Computed values

Hg8Mo3O13 (space group P2/c) / r2SCAN+rVV10 / ε(0) 15.4
CaAu4Zn2 (space group I4/mmm), (211) surface / DFT (r2SCAN) / WF 4.00 eV
In2SbTe4 (space group R-3m) / optB86b-vdW / formation energy from the elements -0.20 eV/atom
ScGeO (space group P4/nmm) / phonons alone in r2SCAN, at 300 K / electronic mean free path ℓ at room temperature from r²SCAN, with any spin–orbit coupling correction included 11.1 nm / resistivity due to phonon scattering at room temperature, calculated with the r2SCAN functional and any correction for spin-orbit interaction 12.82 micro-ohm cm
Sc2Rh6B (space group Fm-3m), (311) surface plane / DFT (r2SCAN) / WF 4.18 eV
Zr2Ge (space group I4/mcm) / DFT (PBEsol) / shear modulus of elasticity 88 GPa / elastic modulus (E) 215 GPa
Al2V4O13 (space group C2/m) / r2SCAN+U / volume 11.1 A^3/atom
FeIn3O6 (space group Ia-3), temperature: 300, grain: 50 / Boltzmann equation in PET-OMat, on a structure that the potential relaxed and DFT didn't / average lattice thermal conductivity at room temperature from the Boltzmann transport equation with a machine-learned potential 7.73 W/m·K / phonon thermal conductivity in the direction of highest conductivity at room temperature from Boltzmann transport calculations with an ML potential 7.73 W/m·K / min. principal κL (300 K, BTE, MLIP) 7.73 W/m·K / max-to-min anisotropy ratio of the phonon thermal conductivity at room temperature from BTE calculations with a machine-learned force field 1.00 / mean lattice contribution to the thermal conductivity at room temperature with all elements monoisotopic (Boltzmann equation, machine-learnt potential) 7.73 W/m·K / MLIP-predicted mean relative line width of the phonon modes at room temperature from the Peierls-Boltzmann equation 2.49 %